PbNiTh [F-43m, #216]
functional: r2SCAN
unit-cell edge length a: 6.626 Å
ρ: 11.37 g/cm3
average distance from each atom to its closest neighbor: 2.869 Å
closest atom–atom distance: 2.869 Å

PtSn2Hf2Se10 [Cm, #8]
functional: r²SCAN+rVV10
unit-cell edge length a: 23.35 Å
unit cell dimension b: 3.772 Å
c: 8.808 Å
ρ: 6.941 g/cm3
average distance from each atom to its closest neighbor: 2.618 Å
lattice angle β of the conventional cell: 103.0 degrees